DFT results

With r2SCAN+rVV10, we obtain for the reaction Si-H* + SiMe3(NMe2) → Si-SiMe3* + HNMe2 (ligand exchange on a hydrogen-ended surface) on 4H-SiC(0001), with one H on each top Si atom (0.98 nm² simulation cell) (remark: on the hexagonally stacked one of this polytype's two terraces) a H-N distance at the transition state (a bond that the reaction forms) of 1.02 Å, a Si-Si distance at the transition state (a bond that the reaction forms) of 3.16 Å, a Si-H distance at the transition state (a bond that the reaction breaks) of 3.04 Å, a Si-N distance at the transition state (a bond that the reaction breaks) of 2.26 Å and a lower bound on the transition state's imaginary frequency of 100 cm-1.

With r2SCAN+rVV10, we obtain for the reaction O-H* + Ru(EtCp)(NC4H4) → O-Ru(EtCp)* + pyrrole (Ru(EtCp)(NC4H4) = (ethylcyclopentadienyl)(pyrrolyl)ruthenium) on amorphous HfO2 with 6.7 OH per nm² (1.19 nm² cell) (remark: one patch of a glass that a learned potential made) a H-N distance at the transition state (a bond that the reaction forms) of 1.08 Å, a Ru-O distance at the transition state (a bond that the reaction forms) of 2.68 Å, a O-H distance at the transition state (a bond that the reaction breaks) of 1.51 Å, a Ru-N distance at the transition state (a bond that the reaction breaks) of 2.73 Å, a Ru-C distance at the transition state (a bond that the reaction breaks, shortest of 4) of 2.16 Å and a Ru-C distance at the transition state (a bond that the reaction breaks, longest of 4) of 2.66 Å.

With r2SCAN+rVV10, we obtain for the reaction O-Ta(NMe2)4* + H → O-Ta(NMe2)3* + HNMe2 (ligand's removal by a hydrogen atom; following O-H* + Ta(NMe2)5 → O-Ta(NMe2)4* + HNMe2; the grafted Ta is bonded to one O of the surface) on silanol-terminated SiO2(101) in the α-cristobalite structure, αOH = 4.9 OH/nm² (single silanols only) (1.63 nm² simulation cell) a H-N distance at the transition state (a bond that the reaction forms) of 1.45 Å, a Ta-N distance at the transition state (a bond that the reaction breaks) of 2.27 Å and a lower bound on the transition state's imaginary frequency of 1254 cm-1.

With r2SCAN+rVV10, we obtain for the reaction O-H* + SnMe(NMe2)3 → O-SnMe(NMe2)2* + HNMe2 (first ligand exchange) on hydroxylated wurtzite ZnO(0001), with 5.6 bridging OH per nm² (1.08 nm² cell) (remark: the polar slab has an unscreened field) a H-N distance at the transition state (a bond that the reaction forms) of 1.36 Å, a Sn-O distance at the transition state (a bond that the reaction forms) of 2.17 Å, a O-H distance at the transition state (a bond that the reaction breaks) of 1.16 Å, a Sn-N distance at the transition state (a bond that the reaction breaks) of 2.33 Å and a lower bound on the transition state's imaginary frequency of 739 cm-1.

Calculations on the reaction N-H* + SiMe(NMe2)3 → N-SiMe(NMe2)2* + HNMe2 (SiMe(NMe2)3 = tris(dimethylamino)(methyl)silane) on a-Si3N4 surface bearing 4.3 NH2 groups and 4.3 NH groups per nm² (1.16 nm² periodic slab model) with r2SCAN+rVV10 (remark: one patch of a glass that a learned potential made; the slab has a lower form) yield a H-N distance at the transition state (a bond that the reaction forms) of 1.05 Å, a Si-N distance at the transition state (a bond that the reaction forms) of 2.56 Å, a N-H distance at the transition state (a bond that the reaction breaks) of 1.76 Å, a Si-N distance at the transition state (a bond that the reaction breaks) of 1.89 Å, a lower bound on the transition state's imaginary frequency of 108 cm-1 and a zero-point correction to the transition-state energy (relative to the separated reactants) of 0.09 eV.

Calculations on the reaction O-H* + Mo(NtBu)2(NMe2)2 → O-Mo(NtBu)(NHtBu)(NMe2)2* (Mo(NtBu)2(NMe2)2 = bis(tert-butylimido)bis(dimethylamido)molybdenum) on amorphous TiO2 with 4.1 OH per 100 Å² of surface (1.46 nm² periodic slab model) with r2SCAN+rVV10 (remark: one patch of a glass that a learned potential made) yield a H-N distance at the transition state (a bond that the reaction forms) of 1.35 Å, a Mo-O distance at the transition state (a bond that the reaction forms) of 2.24 Å, a O-H distance at the transition state (a bond that the reaction breaks) of 1.16 Å and a lower bound on the transition state's imaginary frequency of 964 cm-1.

Calculations on the reaction C6H6N* + H2 → aniline + H* at a full inhibitor layer of aniline (bound by aniline + OH* → C6H6N* + H2O; 4.2 per nm²) on Cu2O(100) with 5.6 bridging OH per nm² (a model of copper's native oxide) (1.43 nm² cell) with r2SCAN+rVV10 yield a H-N distance at the transition state (a bond that the reaction forms) of 1.49 Å, a H-Cu distance at the transition state (a bond that the reaction forms) of 1.65 Å, a H-H distance at the transition state (a bond that the reaction breaks) of 0.91 Å, a N-Cu distance at the transition state (a bond that the reaction breaks, shorter of two) of 1.88 Å, a N-Cu distance at the transition state (a bond that the reaction breaks, longer of two) of 2.95 Å and a lower bound on the transition state's imaginary frequency of 613 cm-1.

With r2SCAN+rVV10, we obtain for the reaction O-H* + SiMe3(NMe2) → O-SiMe3* + HNMe2 (first ligand exchange) on Ge(100)-(2×1) with OH-Ge-Ge-H dimers, all oriented the same way along the row (1.28 nm² simulation cell) a H-N distance at the transition state (a bond that the reaction forms) of 1.04 Å, a Si-O distance at the transition state (a bond that the reaction forms) of 2.28 Å, a O-H distance at the transition state (a bond that the reaction breaks) of 1.73 Å, a Si-N distance at the transition state (a bond that the reaction breaks) of 1.92 Å and a lower bound on the transition state's imaginary frequency of 101 cm-1.

Calculations on the reaction C4H10N* + H2 → BuNH2 + H* at a full inhibitor layer of butylamine (bound by BuNH2 → C4H10N* + ½ H2; 6.1 per nm²) on bare Cu(111) (1.48 nm² cell) with r2SCAN+rVV10 (remark: an unconfirmed saddle; the saddle may be that of another motion) yield a H-N distance at the transition state (a bond that the reaction forms) of 2.34 Å, a H-H distance at the transition state (a bond that the reaction breaks) of 0.76 Å, a N-Cu distance at the transition state (a bond that the reaction breaks, shorter of two) of 1.89 Å, a N-Cu distance at the transition state (a bond that the reaction breaks, longer of two) of 2.77 Å and a lower bound on the transition state's imaginary frequency of 98 cm-1.

With r2SCAN+rVV10, we obtain for the reaction Hacac → acac* + H* (by O-H scission, with the H going to the surface's N; Hacac = acetylacetone (enol)) on TiN (100), bare (1.16 nm² periodic slab model) (remark: a structure isn't fully relaxed) a H-N distance at the transition state (a bond that the reaction forms) of 1.37 Å, a O-H distance at the transition state (a bond that the reaction breaks) of 1.14 Å, a lower bound on the transition state's imaginary frequency of 891 cm-1 and a zero-point correction to the transition-state energy (relative to the separated reactants) of -0.13 eV.

Calculations on the reaction NH3 → NH2* + H* (dissociative adsorption) on bare Ru(0001) (1.01 nm² cell) with r2SCAN+rVV10 yield a H-N distance at the transition state (a bond that the reaction breaks) of 1.41 Å and a lower bound on the transition state's imaginary frequency of 1247 cm-1.

With r2SCAN+rVV10, we obtain for the reaction C6H6N* + H2 → aniline + H* at a full inhibitor layer of aniline (bound by aniline → C6H6N* + ½ H2; 2.0 per nm²) on bare Co(0001) surface (1.47 nm² periodic slab model) a H-N distance at the transition state (a bond that the reaction forms) of 1.47 Å, a H-H distance at the transition state (a bond that the reaction breaks) of 0.93 Å, a N-Co distance at the transition state (a bond that the reaction breaks, shorter of two) of 2.07 Å, a N-Co distance at the transition state (a bond that the reaction breaks, longer of two) of 3.02 Å, a C-Co distance at the transition state (a bond that the reaction breaks, shortest of 6) of 2.07 Å and a C-Co distance at the transition state (a bond that the reaction breaks, longest of 6) of 2.48 Å.

Calculations on the reaction Si-H* + Hf(NEtMe)4 → Si-Hf(NEtMe)3* + HNEtMe (Hf(NEtMe)4 = tetrakis(ethylmethylamido)hafnium) on 2×1-reconstructed Si(100) with both atoms of each dimer terminated by one H apiece (1.18 nm² periodic slab model) with r2SCAN+rVV10 (remark: crowded by its periodic images) yield a H-N distance at the transition state (a bond that the reaction forms) of 1.33 Å, a Hf-Si distance at the transition state (a bond that the reaction forms) of 4.51 Å, a Si-H distance at the transition state (a bond that the reaction breaks) of 1.82 Å, a Hf-N distance at the transition state (a bond that the reaction breaks) of 2.18 Å, a lower bound on the transition state's imaginary frequency of 941 cm-1 and a zero-point correction to the transition-state energy (relative to the separated reactants) of 0.01 eV.

With r2SCAN+rVV10, we obtain for the reaction NH2* → NH* + H* (decomposition of an adsorbed fragment; the group's H moves to a surface N atom that is three or more bonds from its site, and its N atom bonds to a surface Ga atom that is two bonds from its site) at two bonded surface atoms (Ga-NH2 and N-H) on otherwise clean GaN(10-10) (1.32 nm² cell) a H-N distance at the transition state (a bond that the reaction forms) of 1.32 Å, a N-Ga distance at the transition state (a bond that the reaction forms) of 1.99 Å, a N-H distance at the transition state (a bond that the reaction breaks) of 1.40 Å and a lower bound on the transition state's imaginary frequency of 1592 cm-1.